Calculated properties

In4SbP3 [Cm, #8] was studied in r²SCAN, where its average distance from Sb to its 4 nearest neighbors equals 2.753 Å and its average distance from P to its 4 nearest neighbors equals 2.590 Å.
Within r²SCAN, TaTi2C2N [P3m1] is found to have a density of states within about 0.2 eV of the Fermi energy of 0.323 states/eV per atom, an orientationally averaged unscreened plasma frequency of 5.401 eV, an intraband plasma frequency ωp (E ∥ ab) of 5.874 eV, a Drude plasma energy ħω_p along the c axis of 4.303 eV, a mean ρ0 × λ over crystal directions of 10.93 10⁻¹⁶ Ω m² and a (ρλ)_ab of 9.593 10⁻¹⁶ Ω m².
Within HSE06, MoSi2-type Ti2Pd [I4/mmm, #139] (uniaxial strain ∥ [100]: -0.75%) (remark: without LO-TO splitting) is found to have a highest Γ-point phonon frequency of 329 1/cm.
Within PBEsol, Ir4P4TeSe3 [R3, #146] is found to have a lowest zone-centre optic mode frequency (negative when imaginary) of 120.1 1/cm, a mean clamped-ion dielectric constant of 16.73 and a mean long-wavelength refractive index of 4.090.